DFT results

| Formula | Space group | System | Theory | Remark | Result |
|---|---|---|---|---|---|
| orthorhombic Au₅Cr₃ | No. 65 | at 4 GPa | hybrid DFT (HSE06) | not the ground state | calculated band gap 0.0 eV |
| monoclinic CuBS₂ | No. 4 | uniaxial strain ε = -0.75% along [001] | hybrid DFT (HSE06) | - | volume 16 Å³/atom |
| monoclinic C₂H₆O₆ | No. 14 | - | optPBE-vdW | doubtful: it relaxed to a cell whose proportions differ from the given one's by over 8% | hole mass (harmonic mean over directions) 3.180 m_e |
| monoclinic Al₄Ga₂P₃As₃ | No. 8 | - | MACE-MPA-0 (machine-learned potential) | without LO-TO splitting | highest zone-center phonon 412 cm-1 |
| rhombohedral CaSbO₃ | No. 148 | sheared by +4.5% between the [112̄0] and [0001] axes | DFT-LDA | - | energy relative to the unstrained cell 4.661 meV/atom; shear stress 2.461 GPa |
| C14 Laves phase Cr₂Ti | - | -3% biaxial strain parallel to (0001), zero out-of-plane strain | PBEsol+DMFT | - | calculated band gap 0.0 eV |
| cubic InRhRuHf | No. 215 | +1.5% (111) biaxial strain | PET-OMAD-S (machine-learned potential) | - | volume 17 Å³/atom |
| tetragonal Al₄PtGe | No. 123 | - | BEEF-vdW | - | lowest optical phonon at the zone centre (negative if imaginary) 97.65 cm⁻¹ |
| monoclinic Ti₃HfS₈ | No. 12 | - | DFT (r2SCAN) | - | mean distance from the S site to its 3 nearest neighbours 2.450 Å |
| orthorhombic C₂H₃P | No. 36 | - | r2SCAN+rVV10 | - | hole mass (harmonic mean over directions) 2.152 m_e |
| orthorhombic Sc₈AsPBi₆ | No. 71 | +0.5% (100) biaxial strain | BEEF-vdW | - | density of states within about 0.4 eV of the Fermi level 0.311 states/eV per atom; energy relative to the unstrained cell 0.457 meV/atom; mean in-plane stress, positive in tension 0.540 GPa |
| orthorhombic SnAlCo₂ | No. 63 | - | PBEsol+DMFT | - | largest lasting moment of a d shell in the paramagnet 0.346 μB; largest instantaneous moment of a d shell 1.342 μB; mass enhancement of the quasiparticles 1.697 |
| tetragonal Fe₂WNb₃ | No. 123 | magnetic moments reversed on every other (100) plane | r2SCAN+SOC | - | density of states within about 0.4 eV of the Fermi level 0.901 states/eV per atom; largest spin moment on one atom 1.844 μB; largest orbital moment on one atom, in size 0.044 μB; energy relative to the ferromagnetic start 69.62 meV per Fe atom |
| Fe2CoPd3Ni2 | R3m | - | MACE-MPA-0 (machine-learned potential) | - | volume 13 Å³/atom |
| cubic FeYb₂H₆ | No. 225 | - | hybrid DFT (HSE06) | 4f levels left out | calculated smallest direct gap 4.082 eV; median energy of the optical transitions 9.230 eV |
| monoclinic HgAg₂SiSTe₃ | No. 8 | - | DFT (PBEsol) | - | hole mass (harmonic mean over directions) 0.144 m_e |
| monoclinic RhNiCs₂S₄ | No. 13 | uniaxial strain ε = -3% along [010] | PBEsol+DMFT | - | largest lasting moment of a d shell in the paramagnet 0.657 μB; largest instantaneous moment of a d shell 1.218 μB; mass enhancement of the quasiparticles 1.845 |
| ScLiAlSn | Pmmm | - | DFT (r2SCAN) | - | density 4.305 g/cm³; mean distance to the nearest neighbour 2.994 Å; lattice constant a 4.226 Å; lattice constant b 4.242 Å; lattice constant c 4.252 Å; mean distance from the Li site to its 12 nearest neighbours 2.998 Å |
| cubic PbY₃C | No. 221 | +1.6% biaxial strain parallel to (110), zero out-of-plane strain | DFT (PBEsol) | - | density of states within about 0.2 eV of the Fermi level 0.471 states/eV per atom; energy relative to the unstrained cell 7.222 meV/atom; mean in-plane stress, positive in tension 3.106 GPa |
| tetragonal AgRu₃Ti₈ | No. 123 | - | WC | - | calculated band gap 0.0 eV |
| tetragonal SnMo₈ | No. 139 | - | DFT (PBEsol) | - | formation energy 0.3 eV/atom |
| tetragonal Pt₂ScSi₂ | No. 139 | cell parameters taken from TbPt₂Si₂ | optB86b-vdW+U+SOC | - | calculated band gap 0.0 eV |
| monoclinic Ga₂Al₂S₅Se | No. 5 | +0.75% (001) biaxial strain | DFT (PBEsol) | - | hole mass (harmonic mean over directions) 0.623 m_e; energy relative to the unstrained cell 1.135 meV/atom; mean in-plane stress, positive in tension 1.443 GPa |
| CsRbMgCrH6 | P3m1 | spins ferromagnetic | HSEsol | - | largest spin moment on one atom 1.986 μB |
| hexagonal GaFe₂La | No. 194 | - | DFT (r2SCAN) | - | bulk modulus 74 GPa |
| tetragonal FeNi₂Pd₄Co | No. 99 | - | hybrid DFT (HSE06) | - | density of states within about 0.2 eV of the Fermi level 0.415 states/eV per atom; spin polarisation near the Fermi level -54.17 %; largest spin moment on one atom 3.441 μB |
| rhombohedral Cu₃KS₂ | No. 166 | - | PET-OMAD-S (machine-learned potential) | - | elastic constant C11 -4.62 GPa; elastic constant C12 156.1 GPa; elastic constant C13 36.54 GPa; elastic constant C33 82.73 GPa; elastic constant C44 6.22 GPa |
| UNi4In | F-43m | +1% uniaxial strain along [110] | DFT (PBEsol) | - | density 11.73 g/cm³; mean distance to the nearest neighbour 2.571 Å; shortest distance from U to its first shell of neighbours 2.849 Å; longest distance from U to its first shell of neighbours 3.003 Å; mean transverse strain -0.332 % |
| trigonal YLaSiN₂O₂ | No. 156 | cell parameters taken from LaYCN₂O₂ | LAK | doubtful | hole mass (harmonic mean over directions) 2.380 m_e |
| Mo2SSe3 | Pmm2 | - | HSE06+D3 | - | density 6.541 g/cm³; mean distance to the nearest neighbour 2.463 Å; lattice constant a 3.230 Å; lattice constant b 12.96 Å; lattice constant c 5.590 Å |
| monoclinic LaK₂SbTe₃S | No. 6 | - | r2SCAN+D3(BJ)+SOC | doubtful | electron effective mass 0.33 m_e |
| RuAl2 | I4/mmm | -1.5% biaxial strain in the (100) plane | DFT (r2SCAN) | - | energy relative to the unstrained cell 7.197 meV/atom; mean in-plane stress, positive in tension -5.572 GPa |